- gaseous Ti(C5Me5)⁺, cation of: (pentamethylcyclopentadienyl)titanium: ωB97M-V//ωB97X-D3(BJ) spin degeneracy of the electronic ground state 3
- zinc blende GaN with In on 50% of the cation sites, stress-free, one quasi-random Ga24In24N48 cell: HSE06 on r2SCAN+rVV10 geometries (remark: this method missed its lab check) calculated E_gap (counting any defect levels) 1.5 eV
- Pt(111) without adsorbates, one impact of a neutral 6.8 eV Xe atom, incident angle 45° (0° = normal), undeflected path 1.71 Å from one Pt and 0.47 Å from a second, both in the top layer, sample at 0 K, depths referenced to the topmost host atom, negative outward: r2SCAN molecular dynamics (remark: one trajectory, not a mean) potential energy gained by the system at time 112.7 fs 2.17 eV, potential energy gained by the system at time 134.2 fs 1.82 eV, potential energy gained by the system at time 188.1 fs 1.48 eV, potential energy gained by the system at time 238.8 fs 1.43 eV, potential energy gained by the system at time 289 fs 1.21 eV, potential energy gained by the system at time 339.5 fs 0.88 eV
- Al3Zr (#139), aluminum vacancy (V_Al), Wyckoff site of multiplicity 4, site symmetry mmm., D0_23 structure: PBEsol + dilute-defect thermodynamics with r2SCAN vibrations (remark: the same calculation in r2SCAN missed its lab check on diffusion in compounds) log10 c_eq (per lattice site) at 400 °C, stoichiometric composition -13.2, log10 of the equilibrium defect concentration per lattice site at 400 °C with 0.2 at.% excess Al -15.7, log10 of the equilibrium defect concentration per lattice site at 400 °C with 0.2 at.% excess Zr -10.9